DFT results

Formula, Symmetry, Method, Result
Cu5O4(PO4)2, P-1, r2SCAN, "Cu 3d electron count per atom (filled states) 9.0; copper 3d band centre (filled states only, valence band top at zero) -2.99 eV; P 3p electron count per atom (filled states) 1.0; phosphorus 3p band centre (filled states only, valence band top at zero) -5.76 eV; O 2p electron count per atom (filled states) 5.0; oxygen 2p band centre (filled states only, valence band top at zero) -3.51 eV"
orthorhombic Ba3TeS2, Immm, r2SCAN+rVV10, "S 3p electron count per atom (filled states) 5.5; sulfur 3p band centre (filled states only, valence band top at zero) -1.23 eV"
trigonal TlU(PO4)2, P-3m1, r2SCAN+U, "Tl 6s electron count per atom (filled states) 1.9; thallium 6s band centre (filled states only, valence band top at zero) -2.10 eV; Tl 6p electron count per atom (filled states) 0.3; thallium 6p band centre (filled states only, valence band top at zero) -2.38 eV; U 6d electron count per atom (filled states) 1.6; uranium 6d band centre (filled states only, valence band top at zero) -4.46 eV"
Ca2AcSnN, P4/mmm, r2SCAN+rVV10, Ac 6d electron count per atom (filled states) 2.1; occupied Ac 6d band centre relative to EF -2.30 eV; Ac 5f electron count per atom (filled states) 0.4; occupied Ac 5f band centre relative to EF -2.13 eV; Sn 5s electron count per atom (filled states) 1.4; occupied Sn 5s band centre relative to EF -6.93 eV
cubic CsK4Pd3F12, Im-3, r2SCAN, F 2p electron count per atom (filled states) 5.7; occupied F 2p band centre relative to EF -3.43 eV
Sc6NiZn5, Cmmm, r2SCAN, Sc 3d electron count per atom (filled states) 2.1; occupied Sc 3d band centre relative to EF -1.68 eV; Ni 3d electron count per atom (filled states) 8.8; occupied Ni 3d band centre relative to EF -2.06 eV; Zn 3d electron count per atom (filled states) 9.9; occupied Zn 3d band centre relative to EF -7.29 eV
Na2ZrSb2Se6, C2/m, r2SCAN+rVV10, "Zr 4d electron count per atom (filled states) 2.6; Sb 5s electron count per atom (filled states) 1.9; antimony 5s band centre (filled states only, valence band top at zero) -8.43 eV; Sb 5p electron count per atom (filled states) 2.4; Se 4p electron count per atom (filled states) 4.7; selenium 4p band centre (filled states only, valence band top at zero) -2.78 eV"
Ni2SnTe, P-6m2, r2SCAN, Ni 3d electron count per atom (filled states) 8.9; occupied Ni 3d band centre relative to EF -2.07 eV; Sn 5s electron count per atom (filled states) 1.6; occupied Sn 5s band centre relative to EF -7.76 eV; Sn 5p electron count per atom (filled states) 2.7; occupied Sn 5p band centre relative to EF -3.66 eV